Simulation summary

Formula, Symmetry, System, Method, Remark, Result, expt.
Be7ZnSn8Sb16, I-4, -, DFT (r2SCAN), -, formation energy -0.04 eV per atom, -
In₃Sr₇N₂, Cmmm, (100) face, DFT (r2SCAN), -, surface energy 0.57 J/m², -
NiAsO₄, I4₁md, -, DFT (r2SCAN), -, bulk modulus 198 GPa, -
post-perovskite MgGeO₃, Cmcm, (001) face, band alignment in G0W0 (on r2SCAN's bands), from the mean of two faces 1.6 eV apart; about 1.8 eV less on a face of like energy, ionisation energy by G0W0 9.04 eV; electron affinity by G0W0 at the most stable face 3.39 eV, -
moganite (SiO₂), -, (201̄) face, r2SCAN+rVV10, -, surface energy 1.35 J/m², SiO2 (phase not stated): mean surface energy = 0.287 J/m²
ZnPtHf, Pnma, "V_Zn⁰, Zn-rich chemical potentials", DFT (r2SCAN), -, formation energy 1.53 eV, -
ThCl₂, P6₃/mmc, -, r2SCAN+rVV10, -, bulk modulus 28 GPa, -
Sc32O8N24H, Fmm2, no spin, DFT (r2SCAN), -, formation energy -2.45 eV per atom, -